DFT results

We ran r²SCAN, from the Fermi surface on TaVCS2 [Pnma] and found that its average Drude plasma frequency is 1.87 eV.